Formula & Space group & System & Functional & Result \\
\hline
KTlGeSe$_{3}$ & C2/m & - & G0W0@r2SCAN (with r2SCAN's spin-orbit coupling added) & computed minimum direct band gap (G0W0+SOC) 2.74 eV; computed ΔE$_{g}$ (direct minus fundamental, SOC-corrected G0W0) 0.35 eV \\
HgZn$_{2}$Se$_{3}$ & Cc & temperature: 300 & r2SCAN meta-GGA & c-axis lattice thermal conductivity at room temperature from the Boltzmann transport equation with r2SCAN 1.78 W m⁻¹ K⁻¹ \\